DFT results

Compound  System  Functional  Remark  Result
2H-molybdenum disulfide  substitutional C impurity at the S site complexed with a substitutional Ti impurity at the Mo site, 2H polytype, at the measured lattice, charge 0, Cs symmetry, local vibrational mode: the 3rd highest of 3  DFT-r2SCAN  may lie within the host's longitudinal optical band  fraction of the mode's kinetic energy localized on the defect's C atom 0.58; kinetic energy fraction of the mode localized on a Ti neighbor at 2.06 Å from the defect C 0.16; fraction of the mode's kinetic energy on one S atom 2.01 Å from the defect C atom 0.07; kinetic energy fraction of the mode localized on a Mo neighbor at 1.99 Å from the defect C 0.06; kinetic energy fraction of the mode localized on a Mo neighbor at 2.00 Å from the defect C 0.05; inclination to the c axis of the motion of the carbon atom in the defect 17 °
OH-covered a-SiO$_2$ with 4.1 OH nm⁻²  reaction O-H* + O-Ni(iPr-amd)* → (O)2Ni* + HiPr-amd (later ligand exchange; following O-H* + Ni(iPr-amd)2 → O-Ni(iPr-amd)* + HiPr-amd; the grafted Ni is bonded to one O of the surface; iPr-amd = N,N'-diisopropylacetamidinato), cell cross-section 1.45 nm² parallel to the surface  transition-state theory on HSE06-D3(BJ)//r2SCAN+rVV10  r2SCAN+rVV10 missed its lab check on barriers; may be largely strain; one patch of a glass that a learned potential made; the products lie above the transition state  log10 of the rate coefficient for crossing the barrier, in s⁻¹, at 100 °C 11.1; log10 of the rate coefficient for crossing the barrier, in s⁻¹, at 200 °C 11.5; log10 of the rate coefficient for crossing the barrier, in s⁻¹, at 300 °C 11.7; log10 of the rate coefficient for crossing the barrier, in s⁻¹, at 400 °C 11.8